{"formula": "Mg3HfTi2N6", "sg": "C2/m, monoclinic", "xc": "r²SCAN", "average distance d_avg from Ti to the 6 nearest atoms [angstrom]": 2.103}